Task: estimate the collision-limit rate theory on CCSD(T)//ωB97X-D3(BJ) result for the vapor-phase conversion of WOF4 and Al(CH3)2Cl into WOClF3 and Al(CH3)2F by exchange of ligands (remark: not checked against measurements; no saddle was found, and the real rate may be far lower; a second search found a slower path, over a saddle).
Answer: common logarithm of an upper bound on the second-order rate coefficient in cm³ molecule⁻¹ s⁻¹ at 100 °C in the infinite-pressure limit -9.6, common logarithm of an upper bound on the second-order rate coefficient in cm³ molecule⁻¹ s⁻¹ at 200 °C in the infinite-pressure limit -9.6, common logarithm of an upper bound on the second-order rate coefficient in cm³ molecule⁻¹ s⁻¹ at 300 °C in the infinite-pressure limit -9.5 and common logarithm of an upper bound on the second-order rate coefficient in cm³ molecule⁻¹ s⁻¹ at 400 °C in the infinite-pressure limit -9.5

Task: estimate the harmonic transition-state theory on rev-vdW-DF2 result for H* release from Mo((CH3)3CN)2(N(CH3)2)2* to form Mo((CH3)3CN)2(CH3NCH2)(N(CH3)2)* on Mo(110) bearing a coadsorbed Zn layer of 14.3 atoms per nm² (supercell area of 1.75 nm²) (remark: this method missed its lab check on clean surfaces' barriers; may be too fast, as any rise to the separated fragments isn't counted).
Answer: lg(k_fwd/s⁻¹) at 200 °C -0.1, lg(k_fwd/s⁻¹) at 300 °C 2.4, lg(k_fwd/s⁻¹) at 400 °C 4.2 and log10 of the reactive sticking coefficient at 300 °C -10.3